harmonic transition-state theory on RPBE//rev-vdW-DF2 predicts that the reaction BH2* → BH* + H* on Ru(0001) has a log10 kf(200 °C) in s⁻¹ of 12.9, a log10 kf(300 °C) in s⁻¹ of 13.1, a log10 kf(400 °C) in s⁻¹ of 13.1 and a log10 of the reverse rate constant in s⁻¹ at 300 °C, per site at unit coverages of 11.7.
harmonic transition-state theory on r2SCAN+rVV10//rev-vdW-DF2 predicts that SiH(CH3)2* dissociation into SiHCH3* and CH3* on Mo(110) (remark: the same calculation in rev-vdW-DF2 missed its lab check on barriers) has a log10 kf(200 °C) in s⁻¹ of 8.4, a log10 kf(300 °C) in s⁻¹ of 9.2, a log10 kf(400 °C) in s⁻¹ of 9.7 and a log10 of the reverse rate constant in s⁻¹ at 300 °C, per site at unit coverages of 1.8.
harmonic transition-state theory on optB88-vdW//rev-vdW-DF2 gives the splitting of surface-bound SiN into adsorbed nitrogen and silicon atoms on Rh(211) (remark: the same calculation in rev-vdW-DF2 missed its lab check on barriers) a log10 kf(200 °C) in s⁻¹ of 5.0, a log10 kf(300 °C) in s⁻¹ of 6.4, a log10 kf(400 °C) in s⁻¹ of 7.4 and a log10 of the reverse rate constant in s⁻¹ at 300 °C, per site at unit coverages of 1.6.
harmonic transition-state theory on RPBE//rev-vdW-DF2 gives CH3N* dissociation into CH3* and N* on the Si-terminated C49-TiSi2(021) surface (a < c < b) a log10 kf(200 °C) in s⁻¹ of -3.6, a log10 kf(300 °C) in s⁻¹ of -0.5, a log10 kf(400 °C) in s⁻¹ of 1.8 and a log10 of the reverse rate constant in s⁻¹ at 300 °C, per site at unit coverages of -7.3.
harmonic transition-state theory on r2SCAN+rVV10//rev-vdW-DF2 predicts that the dissociation of adsorbed SiH into adsorbed H and Si on Si-terminated tetragonal MoSi2(112) (remark: the same calculation in rev-vdW-DF2 missed its lab check on barriers; the surface itself rearranges; the saddle is mainly another motion than the bond's breaking) has a log10 kf(200 °C) in s⁻¹ of 7.9, a log10 kf(300 °C) in s⁻¹ of 8.8 and a log10 kf(400 °C) in s⁻¹ of 9.5.
harmonic transition-state theory on r2SCAN+rVV10//rev-vdW-DF2 gives the elementary step O2* → 2O* on Ir(111) in the presence of 3.1 acac* per nm² (1.61 nm² cell, acac: acetylacetonate) (remark: the same calculation in rev-vdW-DF2 missed its lab check on clean surfaces' barriers; the layer rearranges into a lower form than its reference; an adsorbed state may be short-lived; the layer has a lower arrangement that the search missed; the barrier may be far too high, as the path may not begin at the reactant's lowest pose; counts from the reactant's rearranged layer; the top may be too high, as its layer is in a higher form than the reactant's; the search may have missed a lower arrangement of the layer) a log10 kf(200 °C) in s⁻¹ of 9.5, a log10 kf(300 °C) in s⁻¹ of 10.2 and a log10 kf(400 °C) in s⁻¹ of 10.6.